DFT results

We ran LDA on r²SCAN+rVV10 geometries on a short-circuited metal-insulator-metal stack (metal: Al(111), insulator: wurtzite Al₀.₆₇Sc₀.₃₃N(0001)) (8 cation planes thick, ordered alloy with zigzag chains of the rarer cation, fcc Al strained to fit the film, abrupt single-domain model, with 2/3 N added for each outermost cation at its top interface) (remark: not checked against measurements; an electrode reconstructed; such voltages were far off in lab checks, mostly with the wrong sign) and found that its V_built-in (top-electrode minus bottom-electrode electron barrier, zero electric displacement) is -0.03 V.